Calculated properties

We ran r2SCAN+rVV10 on monoclinic MnPdTe₄ [C2/m, monoclinic] (element: Te) and found that its field gradient Vzz at Te is 20.06 10²¹ V/m² and its asymmetry η of the gradient at Te is 0.14.